Calculated properties

Task: estimate the DFT-LDA result for tetragonal lithium tetrathioantimonate [I4/mmm] (at 4.5 GPa) (remark: doubtful: the average over energy may be far from the value at the Fermi level itself, and can even change the other way).
Answer: density of states within about 0.2 eV of the Fermi level 0.505 states/eV per atom